First-principles data

| Compound | Symmetry | Method | Remark | Mean density of states in a window of roughly ±0.4 eV centred on EF [states/eV per atom] |
|---|---|---|---|---|
| MoSi₄C₅ | R3m | GFN1-xTB (tight binding) | doubtful: the average over energy may be far from the value at the Fermi level itself, and can even change the other way | 0.303 |
| AlGaNAs | P3m1 | r2SCAN+D3(BJ) | - | 0.077 |